Calculated properties

- BaLa<sub>4</sub>S<sub>5</sub> in C2/m: r2SCAN+rVV10 C11 114 GPa, C12 71.1 GPa, C13 48.3 GPa, C22 128 GPa, C23 32.9 GPa, C33 147 GPa
- C<sub>10</sub>H<sub>6</sub>Cd<sub>2</sub>O<sub>10</sub> in C2/c: r2SCAN+rVV10 bulk modulus K 39 GPa